Simulation summary

a-SiO2 with 4.1 OH/nm², etch step (*O)2Si(OH)2 + HF(g) → (*O)SiF(OH)2 + *OH (HF breaking the Si-O back bond), one Si at the site coordinated before the step to O at 1.60, 1.63, 1.64 and 1.64 Å, 1.45 nm² simulation cell
functional: transition-state theory on HSE06-D3(BJ)//r2SCAN+rVV10
remark: r2SCAN+rVV10 missed its lab check on barriers; one patch of a glass that a learned potential made; one site of one small amorphous model; the surface is metastable, as it has a lower form
log10 of the rate constant (s⁻¹) from the adsorbed state at 25 °C: -9.2
log10 of the rate constant (s⁻¹) from the adsorbed state at 250 °C: 0.1
log10 of the rate constant (s⁻¹) from the adsorbed state at 600 °C: 5.1

Si0.5Ge0.5(001)-(2×1) at the Si in-plane lattice parameter (ε = −2.0%), otherwise clean, reaction SbH* → Sb* + H* (decomposition of an adsorbed fragment; the group's H moves to a surface Ge atom that is bonded to its site) bridging neighbouring atoms of two dimers in one row (Si and Si), 2.36 nm² slab cell
functional: transition-state theory on HSE06-D3(BJ)//r2SCAN+rVV10
remark: r2SCAN+rVV10 missed its lab check on barriers; one random arrangement of the alloy; the reference surface relaxed to a lower form
lg(k/s⁻¹) at 400 °C: 7.7
lg(k/s⁻¹) at 600 °C: 8.9
lg(k/s⁻¹) at 800 °C: 9.6
lg(k/s⁻¹) at 1000 °C: 10.1

Ge(110), with one H on each top Ge atom, etch step (*Ge)(*GeH)2Ge(NH2) + HCl(g) → (*Ge)(*GeH)GeCl(NH2) + *GeH2 (HCl breaking the Ge-Ge chain bond), 1.36 nm² cell
functional: transition-state theory on HSE06-D3(BJ)//r2SCAN+rVV10 with a ωB97M-V cluster correction
remark: r2SCAN+rVV10 missed its lab check on barriers; a higher saddle may lie on the way; a proton is already shared or passed in the adsorbed state
log10 of the rate constant in s⁻¹ for reaction from the adsorbed state at 25 °C: -20.2
log10 of the rate constant in s⁻¹ for reaction from the adsorbed state at 250 °C: -5.9
log10 of the rate constant in s⁻¹ for reaction from the adsorbed state at 600 °C: 1.9

rutile SnO2(110), hydroxylated with 4.7 terminal OH/nm² and 4.7 bridging OH/nm², reaction O-ZnEt* + H2O → O-Zn(OH)* + C2H6 (co-reactant's ligand exchange; following O-H* + ZnEt2 → O-ZnEt* + C2H6; the grafted Zn is bonded to one O and one OH of the surface), 1.29 nm² slab cell
functional: transition-state theory on r2SCAN+rVV10
remark: this method missed its lab check on barriers; a lower path may exist; sensitive to the slab's thickness
log10 of the rate constant in s⁻¹ from the adsorbed state at 400 °C: 5.0

Si(111), with one OH on each top Si atom, etch step (*Si)3Si(OH) + HF(g) + HF(g) → (*Si)2SiF(OH) + *SiH + HF(g) (HF breaking the Si-Si back bond, with a second HF as the proton's relay), 1.15 nm² cell
functional: transition-state theory on RPBE//r2SCAN+rVV10
remark: r2SCAN+rVV10 missed its lab check on barriers
log10 of the rate constant in s⁻¹ for reaction from the adsorbed state at 25 °C: -18.7
log10 of the rate constant in s⁻¹ for reaction from the adsorbed state at 250 °C: -4.6
log10 of the rate constant in s⁻¹ for reaction from the adsorbed state at 600 °C: 3.1

β-Si3N4(0001) with 6.0 NH2 and 6.0 NH per nm², etch step (*N)2(*NH)SiF + HF(g) → (*N)2SiF2···*NH2 (HF adding across the Si-N back bond (to *NH); biaxially strained by +2%), 1.56 nm² cell
functional: transition-state theory on HSE06-D3(BJ)//r2SCAN+rVV10 with a ωB97M-V cluster correction
remark: r2SCAN+rVV10 missed its lab check on barriers; a higher saddle may lie on the way
log10 of the rate constant in s⁻¹ for reaction from the adsorbed state at 25 °C: -11.8
log10 of the rate constant in s⁻¹ for reaction from the adsorbed state at 250 °C: -1.4
log10 of the rate constant in s⁻¹ for reaction from the adsorbed state at 600 °C: 4.1

clean AlN(11-20), reaction B(C2H5)3(g) → B(C2H5)2* + C2H5* (dissociative adsorption; B(C2H5)2 goes to the N atom and C2H5 to the Al atom) at two bonded surface atoms (bare Al and bare N), 1.07 nm² cell
functional: transition-state theory on HSE06-D3(BJ)//r2SCAN+rVV10
remark: r2SCAN+rVV10 missed its lab check on barriers
log10 of the rate constant (s⁻¹) for reaction from the adsorbed state at 1100 °C: 11.0
log10 of the rate constant (s⁻¹) for reaction from the adsorbed state at 1350 °C: 11.3
log10 of the rate constant (s⁻¹) for reaction from the adsorbed state at 1600 °C: 11.6

hydroxylated wurtzite-phase ZnO(0001) surface, with 5.6 bridging OH per nm², reaction O-H* + O-ZnCl* → (O)2Zn* + HCl (later ligand exchange; following O-H* + ZnCl2 → O-ZnCl* + HCl; the grafted Zn is bonded to one O and one OH of the surface), periodic cell with a 1.08 nm² cross section
functional: transition-state theory on r2SCAN+rVV10
remark: this method missed its lab check on barriers; the polar slab has an unscreened field; the products lie above the transition state; the saddle may be that of another motion
log₁₀[k(100 °C)/s⁻¹] for the barrier-crossing step: -20.5
log₁₀[k(200 °C)/s⁻¹] for the barrier-crossing step: -13.2
log₁₀[k(300 °C)/s⁻¹] for the barrier-crossing step: -8.5
log₁₀[k(400 °C)/s⁻¹] for the barrier-crossing step: -5.1

hydroxylated α-Al2O3(0001) surface (15.3 bridging OH nm⁻²), reaction O-H* + Co(iPr-amd)2 → O-Co(iPr-amd)* + HiPr-amd (first ligand exchange; iPr-amd = N,N'-diisopropylacetamidinato), 1.37 nm² slab cell
functional: transition-state theory on ωB97M-V//r2SCAN+rVV10
remark: r2SCAN+rVV10 missed its lab check on barriers; crowded by its periodic images; the products lie above the transition state
log10 of the rate constant in s⁻¹ from the adsorbed state at 100 °C: 7.7
log10 of the rate constant in s⁻¹ from the adsorbed state at 200 °C: 8.8
log10 of the rate constant in s⁻¹ from the adsorbed state at 300 °C: 9.5
log10 of the rate constant in s⁻¹ from the adsorbed state at 400 °C: 10.0

bare GaN(10-10), etch step *NH2 + *NH → *N + NH3(g) (NH3 forming from NH2 and a neighbouring NH; once the site has reacted with 3 HBr), 0.99 nm² cell
functional: transition-state theory on r2SCAN+rVV10
remark: not checked against measurements; the initial surface may have a lower form; the products lie above the transition state
common logarithm of the barrier-crossing rate coefficient in s⁻¹ at 25 °C: -38.6
common logarithm of the barrier-crossing rate coefficient in s⁻¹ at 250 °C: -16.0
common logarithm of the barrier-crossing rate coefficient in s⁻¹ at 600 °C: -4.0

monoclinic HfO2(-111) hydroxylated to 2.3 terminal OH/nm² and 2.3 bridging OH/nm², reaction O-H* + ZrBr4 → O-ZrBr3* + HBr (first ligand exchange), periodic cell with a 1.31 nm² cross section
functional: transition-state theory on rev-vdW-DF2//r2SCAN+rVV10
remark: r2SCAN+rVV10 missed its lab check on barriers; a barrierless path may exist; a higher saddle may lie on the way; a lower path may exist; other bonds change too; the products lie above the transition state
log10 of the rate constant (s⁻¹) for reaction from the adsorbed state at 100 °C: -1.7
log10 of the rate constant (s⁻¹) for reaction from the adsorbed state at 200 °C: 1.5
log10 of the rate constant (s⁻¹) for reaction from the adsorbed state at 300 °C: 3.6
log10 of the rate constant (s⁻¹) for reaction from the adsorbed state at 400 °C: 5.1

otherwise bare InN(11-20), reaction NH2* → NH* + H* (decomposition of an adsorbed fragment; the group's H moves to a surface N atom that is three or more bonds from its site, and its N atom bonds to a surface In atom that is two bonds from its site) at two bonded surface atoms (In-NH2 and N-H), 1.40 nm² slab cell
functional: transition-state theory on RPBE//r2SCAN+rVV10
remark: r2SCAN+rVV10 missed its lab check on barriers
lg(k/s⁻¹) at 400 °C: 4.6
lg(k/s⁻¹) at 550 °C: 6.0
lg(k/s⁻¹) at 700 °C: 6.9